DFT results

WVS4 [Cm, No. 8]; LDA; density of states within about 0.2 eV of the Fermi level: 0.490 states/eV per atom
CoRu5 [Amm2, No. 38]; PBEsol; density of states within about 0.2 eV of the Fermi level: 0.932 states/eV per atom; spin polarisation near the Fermi level: 0.72 %; largest spin moment on one atom: 0.496 μB
CaScAl6 [P4/mmm, No. 123], biaxially strained by -1.5% in the (001) plane; r²SCAN; density of states within about 0.2 eV of the Fermi level: 0.321 states/eV per atom; energy relative to the unstrained cell: 5.167 meV/atom; mean in-plane stress, positive in tension: -2.978 GPa
CV2 [P-3m1, No. 164], biaxially strained by +2% in the (11-20) plane; HSE06 (remark: doubtful: the average over energy may be far from the value at the Fermi level itself, and can even change the other way); density of states within about 0.2 eV of the Fermi level: 0.275 states/eV per atom
IrGe [Pnma], at 12 GPa; PBEsol; density of states within about 0.2 eV of the Fermi level: 0.488 states/eV per atom
LaNiGe [P6_3/mmc, No. 194]; r²SCAN; density of states within about 0.2 eV of the Fermi level: 0.974 states/eV per atom
BaPbAsCl [Pmm2, No. 25]; BEEF-vdW; density of states within about 0.2 eV of the Fermi level: 0.216 states/eV per atom
rock-salt indium(III) phosphide [Fm-3m, No. 225]; BLYP; density of states within about 0.2 eV of the Fermi level: 0.680 states/eV per atom; mean Fermi velocity: 6.513 10⁵ m/s; shear modulus (Hill average): 28.61 GPa; Young's modulus (Hill average): 72.99 GPa; elastic constant C11: 103.8 GPa; elastic constant C12: 29.40 GPa [experimental value: InP (zincblende, F-43m): shear modulus = 36.5 GPa (isotropic polycrystal average), Young's modulus = 92 GPa (single crystal, 300 K, any direction within (111) plane, derived from measured elastic constants, ultrasound velocity)]
Sc5Sb4Se [I4/m, No. 87]; PBEsol; density of states within about 0.2 eV of the Fermi level: 0.279 states/eV per atom
Co4PtPd2Ni3 [P4mm, No. 99], under an applied pressure of 15 GPa; HSE06 (remark: doubtful: the run may have ended in a false, metastable or unconverged electronic or spin state); density of states within about 0.2 eV of the Fermi level: 0.493 states/eV per atom; spin polarisation near the Fermi level: -54.14 %; largest spin moment on one atom: 2.185 μB
AuZrP2 [P4/nmm, No. 129]; SCAN; density of states within about 0.2 eV of the Fermi level: 0.354 states/eV per atom
Ba4Mg3Zn [P4/mmm]; LDA; density of states within about 0.2 eV of the Fermi level: 0.821 states/eV per atom; shear modulus (Hill average): 13.26 GPa; Young's modulus (Hill average): 32.91 GPa; elastic constant C11: 31.04 GPa; elastic constant C12: 14.21 GPa; elastic constant C13: 17.47 GPa
RuFeCu4 [Pmmm, No. 47]; PBEsol; density of states within about 0.2 eV of the Fermi level: 0.802 states/eV per atom; spin polarisation near the Fermi level: -38.32 %; largest spin moment on one atom: 2.638 μB; orbital moment of the most magnetic element: 0.064 μB
ScPd3B [Pm-3m, No. 221]; PBEsol+SOC; density of states within about 0.2 eV of the Fermi level: 0.725 states/eV per atom
TaNbMo2 [Pmmm, No. 47]; PBEsol; density of states within about 0.2 eV of the Fermi level: 0.648 states/eV per atom; mean Fermi velocity: 7.017 10⁵ m/s; shear modulus (Hill average): 80.87 GPa; Young's modulus (Hill average): 217.9 GPa; Poisson's ratio (Hill average): 0.347; longitudinal speed of sound in a polycrystal: 5.396 km/s
Ti4AlSiC2 [P-6m2]; HISS; density of states within about 0.2 eV of the Fermi level: 0.284 states/eV per atom
TiMoTaC3 [P3m1, No. 156], under an applied pressure of 16 GPa; vdW-DF3-opt2; density of states within about 0.2 eV of the Fermi level: 0.374 states/eV per atom
A15 V3Ge [Pm-3n], +1.8% shear strain between [110] and [001]; rMS-RPBEl; density of states within about 0.2 eV of the Fermi level: 1.446 states/eV per atom
In2Cu3SnSb3 [Cm], +3% uniaxial strain along [010], other dimensions held; r²SCAN (remark: doubtful); density of states within about 0.2 eV of the Fermi level: 0.453 states/eV per atom
SrPtGa2Si [I4mm, No. 107], under an applied pressure of 2.5 GPa; HLE17; density of states within about 0.2 eV of the Fermi level: 0.368 states/eV per atom
HgGaSe2 [I4/mcm, No. 140], under an applied pressure of 6 GPa; optB88-vdW; density of states within about 0.2 eV of the Fermi level: 0.379 states/eV per atom
WIr7 [Fm-3m, No. 225]; HSE06; density of states within about 0.2 eV of the Fermi level: 0.472 states/eV per atom
TiRu4Ge3 [I4/mmm, No. 139]; r²SCAN; density of states within about 0.2 eV of the Fermi level: 0.124 states/eV per atom; shear modulus (Hill average): 74.69 GPa; Young's modulus (Hill average): 202.9 GPa; elastic constant C11: 363.9 GPa; elastic constant C12: 206.1 GPa; elastic constant C13: 146.3 GPa
V3CrC4 [P4/mmm]; LDA; density of states within about 0.2 eV of the Fermi level: 0.643 states/eV per atom